First-principles data

Task: estimate the r2SCAN result for orthorhombic PuPtHg (Cmcm, no. 63).
Answer: mean Bader basin volume (Pu) 20.8 Å³, mean Bader basin volume (Pt) 23.0 Å³ and mean Bader basin volume (Hg) 25.5 Å³

Q: What does r2SCAN give for monoclinic WPd$_{4}$Pt (P2/m, no. 10)?
A: The mean Bader basin volume (W) is 13.6 Å³, the mean Bader basin volume (Pd) is 15.0 Å³ and the mean Bader basin volume (Pt) is 16.6 Å³.

Task: estimate the r2SCAN result for hexagonal BaNi$_{4}$Ga$_{6}$ (P$\bar{6}$m2, no. 187).
Answer: mean Bader basin volume (Ba) 23.0 Å³, mean Bader basin volume (Ni) 14.4 Å³ and mean Bader basin volume (Ga) 15.3 Å³

Q: What does r²SCAN+rVV10 give for monoclinic CsScBr$_{4}$ (C2/c, no. 15)?
A: The mean Bader basin volume (Cs) is 39.4 Å³, the mean Bader basin volume (Sc) is 10.5 Å³ and the mean Bader basin volume (Br) is 39.0 Å³.

Task: estimate the r2SCAN result for cubic Ti$_{6}$Ni$_{7}$Zn$_{16}$ (Fm$\bar{3}$m, no. 225).
Answer: mean Bader basin volume (Ti) 12.6 Å³, mean Bader basin volume (Ni) 13.9 Å³ and mean Bader basin volume (Zn) 13.8 Å³

Task: estimate the r2SCAN result for cubic La$_{6}$Pd$_{13}$Cd$_{4}$ (Im$\bar{3}$m, no. 229).
Answer: mean Bader basin volume (La) 21.9 Å³, mean Bader basin volume (Pd) 20.7 Å³ and mean Bader basin volume (Cd) 20.9 Å³

Q: What does r²SCAN+rVV10 give for C12H16Cl4N2O6Pt (P-1)?
A: The mean Bader basin volume (N) is 12.8 Å³, the mean Bader basin volume (H) is 3.8 Å³, the mean Bader basin volume (Pt) is 19.9 Å³, the mean Bader basin volume (C) is 9.1 Å³, the mean Bader basin volume (O) is 17.6 Å³ and the mean Bader basin volume (Cl) is 30.0 Å³.

Task: estimate the r2SCAN result for BaRh2Si9 (C2/c).
Answer: mean Bader basin volume (Ba) 24.4 Å³, mean Bader basin volume (Rh) 19.1 Å³ and mean Bader basin volume (Si) 16.2 Å³

Task: estimate the r2SCAN result for Ca2Au3Ga4Sb (P-4m2).
Answer: mean Bader basin volume (Ca) 14.9 Å³, mean Bader basin volume (Au) 28.0 Å³, mean Bader basin volume (Ga) 17.8 Å³ and mean Bader basin volume (Sb) 26.9 Å³

Q: What does r²SCAN+rVV10 give for trigonal Ta$_{2}$NbTe$_{2}$Se$_{4}$ (P3m1, no. 156)?
A: The mean Bader basin volume (Ta) is 14.3 Å³, the mean Bader basin volume (Nb) is 15.3 Å³, the mean Bader basin volume (Te) is 32.9 Å³ and the mean Bader basin volume (Se) is 28.2 Å³.

Task: estimate the r2SCAN result for tetragonal Tb$_{2}$InGe$_{2}$ (P4/mbm, no. 127).
Answer: mean Bader basin volume (Tb) 18.4 Å³, mean Bader basin volume (In) 27.0 Å³ and mean Bader basin volume (Ge) 25.1 Å³

Q: What does r2SCAN give for tetragonal LiSr$_{2}$CoN$_{2}$ (P4$_{2}$/mnm, no. 136)?
A: The mean Bader basin volume (Li) is 4.0 Å³, the mean Bader basin volume (Sr) is 19.1 Å³, the mean Bader basin volume (Co) is 24.3 Å³ and the mean Bader basin volume (N) is 19.7 Å³.

Q: What does r2SCAN give for Au5Al (Cmmm)?
A: The mean Bader basin volume (Au) is 18.9 Å³ and the mean Bader basin volume (Al) is 7.8 Å³.

Task: estimate the r²SCAN+U+rVV10 result for trigonal KCaMnBr$_{6}$ (P$\bar{3}$1c, no. 163).
Answer: mean Bader basin volume (K) 21.9 Å³, mean Bader basin volume (Ca) 13.7 Å³, mean Bader basin volume (Mn) 11.0 Å³ and mean Bader basin volume (Br) 40.7 Å³

Q: What does r2SCAN give for monoclinic CsH$_{5}$I$_{2}$O$_{6}$F$_{4}$ (P2$_{1}$/c, no. 14)?
A: The mean Bader basin volume (Cs) is 35.7 Å³, the mean Bader basin volume (H) is 1.5 Å³, the mean Bader basin volume (I) is 15.4 Å³, the mean Bader basin volume (O) is 17.6 Å³ and the mean Bader basin volume (F) is 16.7 Å³.

Task: estimate the r2SCAN result for cubic K$_{2}$LiZnF$_{6}$ (Fm$\bar{3}$m, no. 225).
Answer: mean Bader basin volume (K) 17.0 Å³, mean Bader basin volume (Li) 3.0 Å³, mean Bader basin volume (Zn) 7.3 Å³ and mean Bader basin volume (F) 13.5 Å³

Q: What does r2SCAN give for Cr2CoNi6 (Fmmm)?
A: The mean Bader basin volume (Cr) is 10.0 Å³, the mean Bader basin volume (Co) is 11.1 Å³ and the mean Bader basin volume (Ni) is 11.3 Å³.

Task: estimate the r2SCAN result for orthorhombic V$_{2}$W$_{3}$Mo$_{3}$ (Immm, no. 71).
Answer: mean Bader basin volume (V) 11.3 Å³, mean Bader basin volume (W) 17.2 Å³ and mean Bader basin volume (Mo) 15.6 Å³

Task: estimate the r2SCAN result for orthorhombic Y$_{2}$Si$_{3}$ (Imm2, no. 44).
Answer: mean Bader basin volume (Y) 16.4 Å³ and mean Bader basin volume (Si) 24.9 Å³

Q: What does r2SCAN give for Zr2MnSi2 (P4/mbm)?
A: The mean Bader basin volume (Zr) is 14.8 Å³, the mean Bader basin volume (Mn) is 15.7 Å³ and the mean Bader basin volume (Si) is 20.0 Å³.

Task: estimate the r2SCAN result for tetragonal Nb$_{14}$MoPd (P4/mmm, no. 123).
Answer: mean Bader basin volume (Nb) 17.3 Å³, mean Bader basin volume (Mo) 19.1 Å³ and mean Bader basin volume (Pd) 20.7 Å³

Q: What does r2SCAN give for tetragonal La$_{2}$RuAu (P4/mmm, no. 123)?
A: The mean Bader basin volume (La) is 21.6 Å³, the mean Bader basin volume (Ru) is 25.8 Å³ and the mean Bader basin volume (Au) is 29.1 Å³.

Q: What does r²SCAN+rVV10 give for triclinic C$_{6}$H$_{14}$N$_{4}$O$_{6}$Zn (P$\bar{1}$, no. 2)?
A: The mean Bader basin volume (Zn) is 10.2 Å³, the mean Bader basin volume (C) is 6.4 Å³, the mean Bader basin volume (O) is 15.9 Å³, the mean Bader basin volume (N) is 16.2 Å³ and the mean Bader basin volume (H) is 4.5 Å³.

Task: estimate the r2SCAN result for Ho2Co2Al (Immm).
Answer: mean Bader basin volume (Ho) 16.9 Å³, mean Bader basin volume (Co) 20.8 Å³ and mean Bader basin volume (Al) 15.8 Å³